First-principles data

SrSnS2 (space group Cm), holes by r²SCAN + spin-orbit coupling (remark: The undoped crystal's own electrons and holes change the coefficient by 10 μV/K or more up to 10¹⁸ per cm³ at 900 K, and the second set's often at heavier doping and lower temperature too. Those values hang on the gap, and on giving electrons and holes the same relaxation time. r2SCAN usually makes a gap too narrow. HSE06 gives these bands a gap of 0.82 eV) => maximum PF/τ at room temperature with a Seebeck coefficient of at least 100 μV/K in magnitude 3.6 ×10¹⁰ W/(m K² s), maximum PF/τ at 600 K with a Seebeck coefficient of at least 100 μV/K in magnitude 12 ×10¹⁰ W/(m K² s), maximum PF/τ at 900 K with a Seebeck coefficient of at least 100 μV/K in magnitude 45 ×10¹⁰ W/(m K² s)
rock salt SrSe (space group Fm-3m), positive charge carriers (holes) by r²SCAN + spin-orbit coupling => maximum PF/τ at room temperature 6.3 ×10¹⁰ W/(m K² s), maximum PF/τ at 600 K 18 ×10¹⁰ W/(m K² s), maximum PF/τ at 900 K 38 ×10¹⁰ W/(m K² s)
TiSnO$_{4}$ (space group I-4m2), electrons in the conduction band by HSE06 + spin-orbit coupling => maximum PF/τ at room temperature 11 ×10¹⁰ W/(m K² s), maximum PF/τ at 600 K 21 ×10¹⁰ W/(m K² s), maximum PF/τ at 900 K 30 ×10¹⁰ W/(m K² s)
GeSi$_{2}$S$_{6}$ (space group C2/c), positive charge carriers (holes) by HSE06 + spin-orbit coupling => maximum PF/τ at room temperature 6.0 ×10¹⁰ W/(m K² s), maximum PF/τ at 600 K 13 ×10¹⁰ W/(m K² s), maximum PF/τ at 900 K 17 ×10¹⁰ W/(m K² s)
Ag$_{2}$GeTeS$_{2}$ (space group Imm2), electrons in the conduction band by r²SCAN + spin-orbit coupling (remark: The undoped crystal's own electrons and holes change the coefficient by 10 μV/K or more up to 10¹⁸ per cm³ at 600 K and up to 10¹⁹ at 900 K, and the second set's often at heavier doping and lower temperature too. Those values hang on the gap, and on giving electrons and holes the same relaxation time. r2SCAN usually makes a gap too narrow. HSE06 gives these bands a gap of 0.97 eV) => maximum PF/τ at room temperature with a Seebeck coefficient of at least 100 μV/K in magnitude 8.7 ×10¹⁰ W/(m K² s)
NaCl-type ScSb, electrons in the conduction band by HSE06 + spin-orbit coupling => maximum PF/τ at room temperature 0.87 ×10¹⁰ W/(m K² s), maximum PF/τ at 600 K 3.5 ×10¹⁰ W/(m K² s), maximum PF/τ at 900 K 7.7 ×10¹⁰ W/(m K² s)
Ba$_{3}$Hf$_{2}$O$_{5}$S$_{2}$ (space group I4/mmm), electrons in the conduction band by HSE06 + spin-orbit coupling => maximum PF/τ at room temperature 8.5 ×10¹⁰ W/(m K² s), maximum PF/τ at 600 K 21 ×10¹⁰ W/(m K² s), maximum PF/τ at 900 K 45 ×10¹⁰ W/(m K² s)
AgCuIn$_{2}$S$_{4}$ (space group I-42m), electrons in the conduction band by HSE06 + spin-orbit coupling => maximum PF/τ at room temperature 1.5 ×10¹⁰ W/(m K² s), maximum PF/τ at 600 K 4.1 ×10¹⁰ W/(m K² s), maximum PF/τ at 900 K 7.5 ×10¹⁰ W/(m K² s)
SrMgCr$_{2}$O$_{8}$ (space group P-3m1), positive charge carriers (holes) by HSE06 + spin-orbit coupling => maximum PF/τ at room temperature 8.3 ×10¹⁰ W/(m K² s), maximum PF/τ at 600 K 18 ×10¹⁰ W/(m K² s), maximum PF/τ at 900 K 28 ×10¹⁰ W/(m K² s)
Bi10O12(SeO4)3 (space group C2), electrons by r²SCAN + spin-orbit coupling => maximum PF/τ at room temperature 5.2 ×10¹⁰ W/(m K² s), maximum PF/τ at 600 K 9.4 ×10¹⁰ W/(m K² s), maximum PF/τ at 900 K 12 ×10¹⁰ W/(m K² s)
Na$_{5}$Zr$_{2}$F$_{13}$ (space group C2/m), electrons in the conduction band by HSE06 + spin-orbit coupling (remark: The electrons are so heavy that they may hop rather than move in bands, which the calculation assumes) => maximum PF/τ at room temperature 9.3 ×10¹⁰ W/(m K² s), maximum PF/τ at 600 K 11 ×10¹⁰ W/(m K² s), maximum PF/τ at 900 K 11 ×10¹⁰ W/(m K² s)
NiRhAs (space group P4/nmm), electrons in the conduction band by r²SCAN + spin-orbit coupling (remark: The undoped crystal's own electrons and holes change the coefficient by 10 μV/K or more up to 10²¹ per cm³ at 300 K, up to 10²¹ at 600 K and up to 10²¹ at 900 K, and the second set's often at heavier doping and lower temperature too. Those values hang on the overlap, and on giving electrons and holes the same relaxation time. r2SCAN can close a real gap. HSE06 gives these bands no gap) => maximum PF/τ at room temperature 0.58 ×10¹⁰ W/(m K² s), maximum PF/τ at 600 K 2.3 ×10¹⁰ W/(m K² s), maximum PF/τ at 900 K 4.8 ×10¹⁰ W/(m K² s)